First-principles data

Q: What does PET-OMat-S (machine-learned potential) give for orthorhombic Hf$_2$ZrTa$_3$Mn$_6$ (Cmmm)?
A: The lowest zone-centre optic mode frequency (negative when imaginary) is 84.69 cm^-1.

Task: estimate the r²SCAN+D3(BJ) result for tetragonal AcAgOSe (P4/nmm) (+1% (110) biaxial strain).
Answer: lowest zone-centre optic mode frequency (negative when imaginary) 41.86 cm^-1, mean high-frequency relative permittivity 6.356 and mean long-wavelength refractive index 2.521

Task: estimate the r²SCAN result for cubic Co$_8$N (Fm$\bar{3}$m).
Answer: lowest zone-centre optic mode frequency (negative when imaginary) 104.2 cm^-1

Q: What does PET-OMAD-S+D3(BJ) (machine-learned potential) give for monoclinic ordered GaTe$_{0.25}$Se$_{0.25}$S$_{0.5}$ (Cm)?
A: The lowest zone-centre optic mode frequency (negative when imaginary) is 52.22 cm^-1.

Q: What does PET-OMat-S+D3(BJ) (machine-learned potential) give for tetragonal Rb$_2$TiCl$_4$Br$_2$ (I4/mmm)?
A: The lowest zone-centre optic mode frequency (negative when imaginary) is 25.75 cm^-1.

Q: What does PET-OMat-S (machine-learned potential) give for tetragonal PdRhIn$_2$ (P4/mmm)?
A: The lowest zone-centre optic mode frequency (negative when imaginary) is 81.62 cm^-1.

Q: What does GGA-PBEsol give for cubic CrAg$_3$Te$_4$ (P$\bar{4}$3m)?
A: The lowest zone-centre optic mode frequency (negative when imaginary) is 29.91 cm^-1.

Task: estimate the N12 result for monoclinic Li$_3$H$_3$As$_2$ (Pm).
Answer: lowest zone-centre optic mode frequency (negative when imaginary) -146.7 cm^-1, mean high-frequency relative permittivity 4.945 and mean long-wavelength refractive index 2.224